compound  system  functional  remark  result
a-GaZnO (Ga:Zn = 1:5)  O atom (bonded to 1 Ga and 3 Zn; 3.14 Å from the defect) at an O vacancy holding two H (charge +2; as one H on metal and a hydroxyl; the missing O was bonded to 4 Zn; nearest metals Zn at 1.9 Å, Zn at 1.9 Å, Zn at 2.3 Å, Zn at 2.9 Å and Zn at 3.1 Å)  DFT (r2SCAN)  such values missed their lab check; a learned potential made the glass  oxygen-17 quadrupolar coupling C_Q -3.46 MHz; EFG tensor asymmetry 0.80
a-GaZnO (Ga:Zn = 2:1)  O atom (bonded to 3 Ga; 3.68 Å from the defect) at interstitial H (charge +1; as a hydroxyl; nearest metals Ga at 2.5 Å, Zn at 2.6 Å, Ga at 3.2 Å, Zn at 3.3 Å and Ga at 3.3 Å)  HSE06 on r²SCAN geometries  such values missed their lab check; a learned potential made the glass; includes a lasting rearrangement of the glass  oxygen-17 quadrupolar coupling C_Q 6.47 MHz
amorphous In-Ga-Zn oxide (In:Ga:Zn = 1:4:1)  O atom (bonded to 3 Ga and 1 Zn at 1.89 to 2.19 Å), defect-free, quenched sample 3  LAK on r²SCAN geometries  such values missed their lab check; a learned potential made the glass  oxygen-17 quadrupolar coupling C_Q 2.50 MHz
a-GaZnO (Ga:Zn = 1:1)  O atom (bonded to 1 Ga and 3 Zn; to 1 Ga and 2 Zn without the defect; 2.71 Å from the defect) at interstitial H (charge +1; as a hydroxyl; nearest metals Ga at 2.3 Å, Zn at 2.4 Å, Zn at 2.5 Å, Ga at 2.7 Å and Ga at 2.8 Å)  HSE06 on r²SCAN geometries  such values missed their lab check; a learned potential made the glass  oxygen-17 quadrupolar coupling C_Q -3.90 MHz